## H4Hg2N2BrCl in Pmm2
GLLB-SC results
theoretical band gap Eg: 3.91 eV

## MgZn3S2Se2 in Pmm2
DFT (LDA) results
E_form: -0.92 eV atom⁻¹

## Bi2O3 in P-421c, +1% uniaxial strain along [110]
hybrid DFT (HSE06) results
theoretical Eg (direct): 2.831 eV
ΔE vs. the undeformed cell: 0.247 meV atom⁻¹
uniaxial stress (tension positive): 0.704 GPa
measured: unstrained Bi2O3 (β, tetragonal, P-421c): band gap = 2.58 eV

## indium bismuthide in #129, -2.4% biaxial strain in the (100) plane
PET-OMat-S (machine-learned potential) results
ΔE vs. the undeformed cell: 3.951 meV atom⁻¹
mean biaxial stress (tension positive): -0.677 GPa

## In4S2SeTe3 in #44
DFT (r2SCAN) results
E_form: -0.32 eV atom⁻¹

## As2BrCa4H in #166
DFT (r2SCAN) results
bulk modulus B: 31 GPa

## B4CCl6O in #160
DFT (r2SCAN) results
remark: doubtful
hole conductivity effective mass (directional harmonic mean): 4.412 m₀

## Nb3S6W in #146
DFT (PBEsol) results
remark: doubtful: the average over energy may be far from the value at the Fermi level itself, and can even change the other way
average DOS within approximately ±0.2 eV of the Fermi level: 0.570 states/eV per atom

## Co2Fe2Mn3 in #160
DFT (r2SCAN) results
atomic volume: 10.1 Å^3/atom

## Ag4F3H in #221
PET-MAD-S 1.6 (machine-learned potential) results
lowest zone-centre optic mode frequency (negative when imaginary): -264.5 cm-1

## NiRh2Cu5 in Pmmm
DFT (r2SCAN) results
calculated density: 9.997 g cm⁻³
mean NN distance: 2.560 angstrom
unit-cell parameter a: 2.577 angstrom
unit-cell edge length b: 5.183 angstrom
c-axis lattice parameter: 7.240 angstrom
mean distance between the rhodium site and the 12 closest atoms: 2.576 angstrom

## Ba2CdF6 in I4/mmm
HSE06+BSE results
lowest direct exciton binding energy: 1.394 eV
lowest dipole-allowed exciton energy: 5.646 eV
589 nm refractive index with excitonic contributions included: 1.617

## Cd2Pb2SSe3 in #8
DFT (LDA) results
remark: doubtful
electron effective mass: 0.19 m₀

## L12 Cu3Pd in #221, -3% uniaxial strain along [111], other dimensions held
hybrid DFT (HSE06) results
average DOS within approximately ±0.2 eV of the Fermi level: 0.247 states/eV per atom
avg. Fermi velocity vF: 9.967 10⁵ m/s
ΔE vs. the undeformed cell: 9.556 meV atom⁻¹
uniaxial stress (tension positive): -7.511 GPa

## CsKLaBiS4 in P2/m
hybrid DFT (HSE06) results
remark: doubtful
hole conductivity effective mass (directional harmonic mean): 0.837 m₀

## AsSe5Zr4 in #12
v2-sregTM results
average DOS within approximately ±0.2 eV of the Fermi level: 0.410 states/eV per atom